DFT results

DFT (r2SCAN) run on rutile GeO2 (P42/mnm) with a 3.12% F fraction on the O sublattice (2.2×10²¹ cm⁻³), periodic array of neutral dopants, at the undoped r2SCAN lattice, site symmetry mm2 (remark: not checked against measurements) finished: mean nearest-neighbor distance of F = 2.031 Å, shortest nearest-neighbor distance of F = 2.022 Å, longest nearest-neighbor distance of F = 2.049 Å, displacement of F from the lattice site = 0.01 Å, mean nearest-neighbor distance of the replaced atom in the undoped host = 1.888 Å